DFT results

crystal & system & theory & remark & formation energy (against NH3(g) and H2(g)) [eV] \\
\hline
NH$_{2}$ adsorbed on Rh(111) precovered with hexafluoroacetylacetonate at 1.3 per nm² & 1.57 nm² cell, hfac: hexafluoroacetylacetonate & RPBE//rev-vdW-DF2 & the same calculation in rev-vdW-DF2 missed its lab check on clean surfaces & -0.02 \\